{"compound": "Cu2P", "space_group": "Fm-3m, no. 225", "method": "BLYP", "density of states within about 0.2 eV of the Fermi energy [states/eV per atom]": 0.395, "mean magnitude of the group velocity on the Fermi surface [10⁵ m/s]": 7.685}
{"compound": "(100) Zr2AuAl2 surface", "space_group": "P4/mbm, no. 127", "system": "9.8 Å slab", "method": "PBEsol", "density of states within about 0.2 eV of the Fermi energy [states/eV per atom]": 0.700}